Within revTPSS, ZnCaLiF6 [P312, #149] (remark: doubtful: a missing or small moment may come from starting with too little spin, or none) is found to have a D(E) averaged from about 0.2 eV below to about 0.2 eV above E_F of 1.040 states/eV per atom.
Within M06-HF, Al6GaBN8 [P-4m2, #115] (ε_biax = +2% in the (001) plane, all other strains zero) is found to have a calculated lowest direct band-gap energy E_dir of 9.764 eV.
NiCo3Si8 [Pm-3m, #221] (ε_biax = +4.5% in the (110) plane, all other strains zero) was studied in HISS, where its D(E) averaged from about 0.4 eV below to about 0.4 eV above E_F equals 0.246 states/eV per atom, its total energy per atom referenced to zero strain equals 63.27 meV atom⁻¹ and its average in-plane stress (tensile positive) equals 16.59 GPa.
Within PET-OMAD-S (machine-learned potential), Sn3WHf2 [R-3m, #166] is found to have a Voigt–Reuss–Hill shear modulus of 43.83 GPa, a polycrystalline Young's modulus (Hill) of 118.1 GPa, a C11 of 168.6 GPa, a C12 of 121.8 GPa, a C13 of 81.35 GPa and a C33 of 262.9 GPa.